Crystal & Method & Remark & Thermodynamic threshold (T = 0 K) [eV] \\
\hline
the gas-phase dissociative ionization e⁻ + TaCl2(OH) → TaCl2⁺ + OH + 2 e⁻ & CCSD(T)//ωB97X-D3(BJ) & not checked against measurements; a ground state's spin is unsure & 13.26 \\